First-principles data

RPA@r2SCAN gives NaAlSiSe4 [I-4] an energy of formation of -0.96 eV per atom. DFT-LDA predicts that Ca6SnSiO2 [P4/mmm] has an energy of formation of -1.76 eV per atom. HSE06 hybrid DFT gives MgNa2SnS4 [I-4] (remark: doubtful: it relaxed to a cell whose proportions differ from the given one's by over 8%) an energy of formation of -1.10 eV per atom. r2SCAN meta-GGA predicts that orthorhombic GeSSe [I2<sub>1</sub>2<sub>1</sub>2<sub>1</sub>, no. 24] has an energy of formation of -0.36 eV per atom.